transition-state theory on optB88-vdW//r2SCAN+rVV10 gives MoCl5 adsorbed on a full inhibitor layer of acetic acid (bound by AcOH → C2H3O2* + ½ H2; 7.2 per nm²) on clean platinum (111) surface (1.67 nm² cell) (remark: not checked against measurements; each molecule is taken to wait as the bound ion; the adsorbed precursor is ionized, so this holds only at about one per cell; with estimated vibrations) an activation energy for molecular desorption from the Arrhenius equation at 400 °C of 1.21 eV, a log10 of the rate constant for non-dissociative desorption in s⁻¹ at 250 °C of 5.2, a log10 of the rate constant for non-dissociative desorption in s⁻¹ at 400 °C of 7.8 and a log10 of the rate constant for non-dissociative desorption in s⁻¹ at 550 °C of 9.4. transition-state theory on HSE06-D3(BJ)//r2SCAN+rVV10 predicts that bis(ethylcyclopentadienyl)ruthenium adsorbed on a full inhibitor layer of butylphosphonic acid (bound by BuPO3H2 + OH* → PC4H10O3* + H2O; 4.7 per nm²) on OH-terminated amorphous Ta₂O₅ (4.7 OH nm⁻²) (1.27 nm² cell) (remark: not checked against measurements; one patch of a glass that a learned potential made; the slab has a lower form; with estimated vibrations) has an activation energy for molecular desorption from the Arrhenius equation at 250 °C of 0.57 eV, a log10 of the rate constant for non-dissociative desorption in s⁻¹ at 150 °C of 11.4 and a log10 of the rate constant for non-dissociative desorption in s⁻¹ at 250 °C of 12.7. transition-state theory on optB88-vdW//r2SCAN+rVV10 predicts that MoO2Br2 adsorbed on a full inhibitor layer of acetylacetone (enol) (bound by Hacac + OH* → C5H7O2* + H2O; 3.6 per nm²), less one molecule per cell, on OH-terminated amorphous Al₂O₃ (7.2 OH nm⁻²) (1.11 nm² cell) (remark: not checked against measurements; one patch of a glass that a learned potential made; the slab has a lower form; with estimated vibrations) has an activation energy for molecular desorption from the Arrhenius equation at 400 °C of 1.03 eV, a log10 of the rate constant for non-dissociative desorption in s⁻¹ at 250 °C of 7.9, a log10 of the rate constant for non-dissociative desorption in s⁻¹ at 400 °C of 10.2 and a log10 of the rate constant for non-dissociative desorption in s⁻¹ at 550 °C of 11.6. transition-state theory on HSE06-D3(BJ)//r2SCAN+rVV10 predicts that (cyclopentadienyl)tris(dimethylamido)hafnium adsorbed on a full inhibitor layer of CF3COOH (bound by CF3COOH + NH2* → C2O2F3* + NH3; 3.4 per nm²), less one molecule per cell, on amorphous Si3N4 with 4.3 NH2 and 4.3 NH per nm² (1.16 nm² cell) (remark: not checked against measurements; one patch of a glass that a learned potential made; the slab has a lower form; with estimated vibrations) has an activation energy for molecular desorption from the Arrhenius equation at 250 °C of 0.83 eV, a log10 of the rate constant for non-dissociative desorption in s⁻¹ at 150 °C of 9.2, a log10 of the rate constant for non-dissociative desorption in s⁻¹ at 250 °C of 11.1 and a log10 of the rate constant for non-dissociative desorption in s⁻¹ at 350 °C of 12.4.